Calculated properties

Formula	Space group	Case	Method	Remark	Result
cubic ordered In0.75Al0.25As	P-43m	W interstitial, chemically ordered alloy	r2SCAN+rVV10	the spin is unsure; a lower state may be missing	unpaired electrons (charge +3) 3; unpaired electrons (charge +1) 3; unpaired electrons (charge 0) 0.0; local moment on the W atom (charge +3, in its PAW sphere) 2.27 μB; local moment on the W atom (charge +1, in its PAW sphere) 2.02 μB
tetragonal BaTiO3	P4mm	As on Ba's site	DFT-r2SCAN	the perfect host is probably unstable at 0 K	unpaired electrons (charge +3) 0.0; unpaired electrons (charge +2) 1; unpaired electrons (charge +1) 0.0; local moment on the As atom (charge +2, in its PAW sphere) 0.25 μB
orthorhombic zirconium(IV) oxide (ZrO2)	Pca2_1	Nb substituting for Zr	DFT-r2SCAN	the spin is unsure	unpaired electrons (charge +1) 0.0; unpaired electrons (charge 0) 1; unpaired electrons (charge -1) 2; local moment on the Nb atom (charge 0, in its PAW sphere) 0.74 μB; local moment on the Nb atom (charge -1, in its PAW sphere) 1.37 μB
wurtzite aluminium nitride	P6_3mc	Zr substituting for Al	DFT-r2SCAN	the spin is unsure	unpaired electrons (charge +1) 0.0; unpaired electrons (charge 0) 1; unpaired electrons (charge -1) 2; local moment on the Zr atom (charge 0, in its PAW sphere) 0.56 μB; local moment on the Zr atom (charge -1, in its PAW sphere) 0.95 μB
beta-Ga2O3	C2/m	Au on Ga's site, on the 4i site with 6 O neighbours at a mean 2.00 Å	DFT-r2SCAN	the spin is unsure	unpaired electrons (charge +2) 0.0; unpaired electrons (charge +1) 1; unpaired electrons (charge -1) 1; unpaired electrons (charge -2) 0.0; local moment on the Au atom (charge +1, in its PAW sphere) 0.37 μB; local moment on the Au atom (charge -1, in its PAW sphere) 0.55 μB
4H-carborundum	-	As interstitial	DFT-r2SCAN	the spin is unsure; a lower state may be missing; the guest may have taken a host atom's site	unpaired electrons (charge +5) 0.0; unpaired electrons (charge +2) 1; unpaired electrons (charge +1) 0.0; unpaired electrons (charge 0) 1; unpaired electrons (charge -1) 0.0
monoclinic Al7BN8	Cm	Na substituting for B, chemically ordered alloy	DFT-r2SCAN	the spin is unsure	unpaired electrons (charge -1) 1; unpaired electrons (charge -2) 0.0
anatase (titanium(IV) oxide)	-	Re substituting for Ti	DFT-r2SCAN	the spin is unsure	unpaired electrons (charge +3) 0.0; unpaired electrons (charge +2) 1; unpaired electrons (charge +1) 2; unpaired electrons (charge 0) 3; local moment on the Re atom (charge +2, in its PAW sphere) 0.78 μB; local moment on the Re atom (charge +1, in its PAW sphere) 1.47 μB
AlSb	F-43m	interstitial N	r2SCAN+rVV10	the spin is unsure; a lower state may be missing	unpaired electrons (charge +1) 0.0; unpaired electrons (charge 0) 1; unpaired electrons (charge -1) 0.0; unpaired electrons (charge -3) 0.0; local moment on the N atom (charge 0, in its PAW sphere) 0.03 μB
InAl7N8	Cm	Mo on Al's site, an ordered alloy, on the 4b site with 4 N neighbours at a mean 1.90 Å	DFT-r2SCAN	the spin is unsure	unpaired electrons (charge +3) 0.0; unpaired electrons (charge +2) 1; unpaired electrons (charge +1) 2; local moment on the Mo atom (charge +2, in its PAW sphere) 0.80 μB; local moment on the Mo atom (charge +1, in its PAW sphere) 1.60 μB
tetragonal PbTiO3	P4mm	Co on Ti's site	DFT-r2SCAN	-	unpaired electrons (charge 0) 5; unpaired electrons (charge -1) 4; unpaired electrons (charge -2) 3; local moment on the Co atom (charge 0, in its PAW sphere) 3.11 μB; local moment on the Co atom (charge -1, in its PAW sphere) 2.94 μB; local moment on the Co atom (charge -2, in its PAW sphere) 2.64 μB
3R-MoS2	R3m	As on Mo's site	r2SCAN+rVV10	-	unpaired electrons (charge 0) 1; unpaired electrons (charge -1) 0.0; unpaired electrons (charge -2) 1; local moment on the As atom (charge 0, in its PAW sphere) -0.01 μB; local moment on the As atom (charge -2, in its PAW sphere) 0.03 μB
BiSbTe3	P2/m	Ta on Bi's site, an ordered alloy	r2SCAN+rVV10	the spin is unsure	unpaired electrons (charge +2) 0.0; unpaired electrons (charge +1) 1; unpaired electrons (charge 0) 2; local moment on the Ta atom (charge +1, in its PAW sphere) 0.62 μB; local moment on the Ta atom (charge 0, in its PAW sphere) 1.02 μB
zinc blende indium monoarsenide	F-43m	Rh substituting for In	r2SCAN+rVV10	the spin is unsure; a lower state may be missing	unpaired electrons (charge +1) 1; local moment on the Rh atom (charge +1, in its PAW sphere) 0.42 μB
2H-tungsten(IV) selenide	-	H substituting for Se	r2SCAN+rVV10	the spin is unsure	unpaired electrons (charge +1) 0.0; unpaired electrons (charge 0) 1; local moment on the H atom (charge 0, in its PAW sphere) -0.01 μB
zinc blende Ge0.5Si0.5	-	Sc substituting for Ge	DFT-r2SCAN	-	unpaired electrons (charge 0) 1; unpaired electrons (charge -1) 0.0; local moment on the Sc atom (charge 0, in its PAW sphere) 0.18 μB
sinoite (disilicon dinitride oxide)	-	Au interstitial	DFT-r2SCAN	the spin is unsure; a lower state may be missing	unpaired electrons (charge +2) 1; unpaired electrons (charge +1) 0.0; unpaired electrons (charge 0) 1; unpaired electrons (charge -1) 0.0; local moment on the Au atom (charge +2, in its PAW sphere) 0.35 μB; local moment on the Au atom (charge 0, in its PAW sphere) 0.37 μB
2H-molybdenum(IV) selenide	P6_3/mmc	La substituting for Mo	r2SCAN+rVV10	the spin is unsure	unpaired electrons (charge 0) 1; unpaired electrons (charge -1) 2; unpaired electrons (charge -2) 1; unpaired electrons (charge -3) 0.0; local moment on the La atom (charge 0, in its PAW sphere) 0.04 μB; local moment on the La atom (charge -1, in its PAW sphere) 0.08 μB
alpha-diarsenic triselenide	-	H substituting for Se, 4e Wyckoff site, 2 As neighbours, mean distance 2.41 Å	r2SCAN+rVV10	-	unpaired electrons (charge +1) 0.0; unpaired electrons (charge 0) 1; unpaired electrons (charge -1) 0.0; local moment on the H atom (charge 0, in its PAW sphere) 0.00 μB
orthorhombic ordered Hf0.5Zr0.5O2	Cmmm	W interstitial	DFT-r2SCAN	the spin is unsure; a lower state may be missing	unpaired electrons (charge +6) 0.0; unpaired electrons (charge +5) 1; unpaired electrons (charge +2) 2; unpaired electrons (charge +1) 1; unpaired electrons (charge 0) 0.0; unpaired electrons (charge -2) 0.0
zinc-blende GaP	F-43m	Sb on Ga's site	DFT-r2SCAN	-	unpaired electrons (charge +2) 0.0; unpaired electrons (charge +1) 1; unpaired electrons (charge 0) 0.0; unpaired electrons (charge -1) 1; local moment on the Sb atom (charge +1, in its PAW sphere) 0.11 μB; local moment on the Sb atom (charge -1, in its PAW sphere) 0.18 μB
β-Si3N4	P63/m	interstitial Cr	DFT-r2SCAN	a lower state may be missing	unpaired electrons (charge +3) 3; unpaired electrons (charge +2) 4; unpaired electrons (charge +1) 5; local moment on the Cr atom (charge +3, in its PAW sphere) 2.91 μB; local moment on the Cr atom (charge +2, in its PAW sphere) 3.40 μB; local moment on the Cr atom (charge +1, in its PAW sphere) 3.86 μB
rutile germanium(IV) oxide	-	Na substituting for Ge	DFT-r2SCAN	-	unpaired electrons (charge -2) 1; unpaired electrons (charge -3) 0.0
zinc blende gallium monoarsenide	F-43m	N interstitial	DFT-r2SCAN	a lower state may be missing	unpaired electrons (charge +1) 0.0; unpaired electrons (charge 0) 1; unpaired electrons (charge -1) 0.0